r2SCAN+rVV10 gives a Mn monomer on Cu(111) a nearest-neighbour distance to Cu at the preferred adsorption site of 2.47 angstrom, a had at the global-minimum site (zero at the clean surface's outermost atom) of 1.95 angstrom, a Bader charge q in the most favorable site of 0.59 e, an abs(μ_spin) on the adatom (Hirshfeld, lowest site) of 4.87 Bohr magnetons and a ΔE_hcp-fcc of 0.006 eV.